DFT results

TM gives the (100) face of BaHgAsF (No. 129) (4.4-Å-thick slab) an electron affinity of 3.2 eV.